{"formula": "As(SiH₃)⁺ (isomerized) + SiH₃ + 2e⁻ channel in electron-impact ionization of gas-phase As(SiH₃)₂", "xc": "PBE0-D3(BJ)//ωB97X-D3(BJ)", "remark": "not checked against measurements", "thermochemical threshold energy at 0 K [eV]": 10.94}
{"formula": "Cl-loss channel forming InCl(PH₃)⁻ in DEA to gaseous InCl₂(PH₃)", "xc": "ωB97M-V//ωB97X-D3(BJ)", "remark": "not checked against measurements", "thermochemical threshold energy at 0 K [eV]": 1.76}
{"formula": "gas-phase dissociative electron attachment e⁻ + HfMe4 → HfMe3⁻ + CH3", "xc": "B2GP-PLYP-D3(BJ)//ωB97X-D3(BJ)", "remark": "not checked against measurements", "thermochemical threshold energy at 0 K [eV]": 2.97}
{"formula": "dissociative ionization of gas-phase SiHFI by electron impact to give SiHF⁺ + I + 2e⁻", "xc": "CCSD(T)//ωB97X-D3(BJ)", "remark": "not checked against measurements", "thermochemical threshold energy at 0 K [eV]": 11.29}
{"formula": "F-loss channel forming CFBr₂⁻ in DEA to gaseous CF₂Br₂", "xc": "CCSD(T)//ωB97X-D3(BJ)", "remark": "not checked against measurements", "thermochemical threshold energy at 0 K [eV]": 2.45}
{"formula": "gas-phase ion-pair formation e⁻ + SnMe2F2 → SnMe2F⁺ + F⁻ + e⁻", "xc": "B2GP-PLYP-D3(BJ)//ωB97X-D3(BJ)", "remark": "not checked against measurements", "thermochemical threshold energy at 0 K [eV]": 8.86}
{"formula": "gas-phase reaction e + Fe(CO)₂(NO) → CO⁺ + Fe(CO)(NO) + 2e", "xc": "r2SCAN-D4//ωB97X-D3(BJ)", "remark": "not checked against measurements", "thermochemical threshold energy at 0 K [eV]": 15.58}
{"formula": "gas-phase dissociative ionization e⁻ + nOctSH → CH2CH2CH2CH2CH2CH2SH + C2H5⁺ + 2 e⁻", "case": "parent molecule: 1-octanethiol", "xc": "ωB97M-V//ωB97X-D3(BJ)", "remark": "not checked against measurements", "thermochemical threshold energy at 0 K [eV]": 11.73}
{"formula": "gas-phase dissociative electron attachment e⁻ + Se(SiMe3)F → SeF + SiMe3⁻", "xc": "PBE0-D3(BJ)//ωB97X-D3(BJ)", "remark": "not checked against measurements", "thermochemical threshold energy at 0 K [eV]": 2.58}
{"formula": "gas-phase dissociative electron attachment e⁻ + OiPr → iPr⁻ + O", "case": "parent molecule: isopropoxyl radical", "xc": "B2GP-PLYP-D3(BJ)//ωB97X-D3(BJ)", "remark": "not checked against measurements", "thermochemical threshold energy at 0 K [eV]": 4.14}
{"formula": "the gas-phase dissociative electron attachment e⁻ + TaCl5(NHMe2) → TaCl5⁻ + HNMe2", "xc": "PBE0-D3(BJ)//ωB97X-D3(BJ)", "remark": "not checked against measurements", "thermochemical threshold energy at 0 K [eV]": -1.20}
{"formula": "ionizing electron–AlH₂(NH₃) collision in the gas phase that yields the AlH₂ cation, a neutral NH₃ fragment and 2 free electrons", "xc": "B2GP-PLYP-D3(BJ)//ωB97X-D3(BJ)", "remark": "not checked against measurements", "thermochemical threshold energy at 0 K [eV]": 8.01}
{"formula": "polar dissociation of an isolated WOBr₂ molecule to WBr₂⁺ and O⁻ by electron impact", "xc": "PBE0-D3(BJ)//ωB97X-D3(BJ)", "remark": "not checked against measurements; a ground state's spin is unsure", "thermochemical threshold energy at 0 K [eV]": 13.98}
{"formula": "the gas-phase dissociative electron attachment e⁻ + CBrI2 → CI2 + Br⁻", "xc": "r2SCAN-D4//ωB97X-D3(BJ)", "remark": "not checked against measurements", "thermochemical threshold energy at 0 K [eV]": -0.76}
{"formula": "the gas-phase ion-pair formation e⁻ + SnCl2(NHMe2) → SnCl2⁻ + HNMe2⁺ + e⁻", "xc": "r2SCAN-D4//ωB97X-D3(BJ)", "remark": "not checked against measurements", "thermochemical threshold energy at 0 K [eV]": 7.46}
{"formula": "gas-phase dissociative electron attachment e⁻ + EtCOOH → CH2C(O)OH⁻ + CH3", "case": "parent molecule: propionic acid", "xc": "ωB97M-V//ωB97X-D3(BJ)", "remark": "not checked against measurements", "thermochemical threshold energy at 0 K [eV]": 1.94}
{"formula": "gas-phase EI fragmentation pathway TiF₃Cl + e⁻ → TiF₃ + Cl⁺ + 2e⁻", "xc": "r2SCAN-D4//ωB97X-D3(BJ)", "remark": "not checked against measurements", "thermochemical threshold energy at 0 K [eV]": 17.41}
{"formula": "the gas-phase ion-pair formation e⁻ + SnCl3(NC4H8) → SnCl2(NC4H8)⁺ + Cl⁻ + e⁻", "case": "ligand: pyrrolidino", "xc": "r2SCAN-D4//ωB97X-D3(BJ)", "remark": "not checked against measurements", "thermochemical threshold energy at 0 K [eV]": 7.53}
{"formula": "the gas-phase dissociative ionization e⁻ + AuMe(CNMe) → AuMe + CNMe⁺ + 2 e⁻", "case": "CNMe: methyl isocyanide", "xc": "B2GP-PLYP-D3(BJ)//ωB97X-D3(BJ)", "remark": "not checked against measurements", "thermochemical threshold energy at 0 K [eV]": 13.15}
{"formula": "gas-phase dissociative ionization e⁻ + 2-C5F8 → CF3CCCF2⁺ + CF3 + 2 e⁻", "case": "parent molecule: octafluoro-2-pentyne", "xc": "PBE0-D3(BJ)//ωB97X-D3(BJ)", "thermochemical threshold energy at 0 K [eV]": 11.95}
{"formula": "gas-phase dissociative ionization e⁻ + RhCp(CO)2 → RhCp(CO) + CO⁺ + 2 e⁻", "xc": "B2GP-PLYP-D3(BJ)//ωB97X-D3(BJ)", "remark": "not checked against measurements; a ground state's spin is unsure", "thermochemical threshold energy at 0 K [eV]": 16.55}
{"formula": "the gas-phase dissociative electron attachment e⁻ + AlBr2I → AlBrI + Br⁻", "xc": "ωB97M-V//ωB97X-D3(BJ)", "remark": "not checked against measurements", "thermochemical threshold energy at 0 K [eV]": 0.90}
{"formula": "the gas-phase dissociative electron attachment e⁻ + Si(SiH3)F3 → Si(SiH3)F2⁻ + F", "xc": "r2SCAN-D4//ωB97X-D3(BJ)", "remark": "not checked against measurements", "thermochemical threshold energy at 0 K [eV]": 4.90}
{"formula": "gas-phase dipolar dissociation e⁻ + Se(CF₃)Cl → SeCl⁻ + CF₃⁺ + e⁻", "xc": "ωB97M-V//ωB97X-D3(BJ)", "remark": "not checked against measurements", "thermochemical threshold energy at 0 K [eV]": 9.06}